Computed values

With DFT-LDA, we obtain for CsRbInBiI₆ (R3) a harmonic mean of the directional hole effective masses of 0.066 m0.

With HSE06 hybrid DFT, we obtain for Ta₅Mo(100) surface (C2/m) (9.8 Å thick layer) a calculated E_gap of 0.0 eV.

Calculations on RbAu2AsS4 (I222) with PBEsol+D3 yield a harmonic mean of the directional hole effective masses of 0.835 m0.

Calculations on Pb2CdTe3 (P-3m1) with HISS yield a calculated largest E_g near the Fermi energy of 0.624 eV and a calculated energy gap between occupied and unoccupied states of 0.624 eV.